Computed values

GaBiS<sub>4</sub> (#65)
functional: HSE06 hybrid DFT
calculated band-gap energy: 0.00 eV

Cd<sub>2</sub>Zn<sub>4</sub>SSe<sub>5</sub> (#8)
functional: HSE06 hybrid DFT
calculated band-gap energy: 2.07 eV